{"formula": "sodium zinc sulfide Na2ZnS2", "sg": "Ibam, No. 72", "xc": "r²SCAN+rVV10", "calculated E_gap [eV]": 3.1}
{"formula": "Ba-La-In compound Ba3LaIn4", "sg": "P4/mmm, No. 123", "xc": "DFT (r2SCAN)", "B_0 [GPa]": 29}
{"formula": "fluorite-type strontium difluoride", "xc": "DFT (r2SCAN)", "calculated lowest direct bandgap [eV]": 7.70}
{"formula": "zirconium manganese antimonide Zr5MnSb2", "sg": "I4/mcm, No. 140", "xc": "DFT (r2SCAN)", "formation energy from the elements [eV per atom]": -0.6}